{"compound": "MoZnSrBaO6", "space_group": "F-43m", "method": "LDA+U", "electron effective mass [m_0]": 1.36}
{"compound": "SnGeSSe", "space_group": "Pmn2_1", "method": "r2SCAN+rVV10", "remark": "doubtful", "electron effective mass [m_0]": 0.25}
{"compound": "Zn2Pb3Te5", "space_group": "I-4m2", "method": "LDA", "remark": "doubtful: the gap is so narrow that the bands may be inverted", "electron effective mass [m_0]": 1.14}
{"compound": "Ca2RbCsSb2", "space_group": "P4mm", "method": "LDA", "electron effective mass [m_0]": 0.58}
{"compound": "In5P3As2", "space_group": "Imm2", "method": "r²SCAN", "electron effective mass [m_0]": 0.05}
{"compound": "RhKSe2", "space_group": "P-3m1", "method": "LDA+SOC", "electron effective mass [m_0]": 0.32}
{"compound": "SrLiNaSiO4", "space_group": "I-4", "method": "MS2", "electron effective mass [m_0]": 0.45}
{"compound": "BaCsBr3", "space_group": "R-3c", "method": "r²SCAN", "electron effective mass [m_0]": 0.42}